First-principles data

| Compound | System | Functional | Remark | Log10 of the forward rate constant in s⁻¹ (200 °C) | Log10 of the forward rate constant in s⁻¹ (300 °C) | Log10 of the forward rate constant in s⁻¹ (400 °C) | Log10 of the reaction probability per collision from the gas (300 °C, if the layer doesn't block it) |
|---|---|---|---|---|---|---|---|
| reaction Sc(acac)3* → Sc(acac)2* + acac* on Al/Sc-terminated Al3Sc(111) precovered with 2.5 CH3CH(CH2)CH3 per nm² | 2.03 nm² cell, acac: acetylacetonate | harmonic transition-state theory on rev-vdW-DF2 | this method missed its lab check on clean surfaces' barriers; the layer rearranges into a higher form than its reference, and a lower one may exist; no saddle, and the path may rise further; may be too fast, as any rise to the separated fragments isn't counted | -7.1 | -3.5 | -0.9 | -6.5 |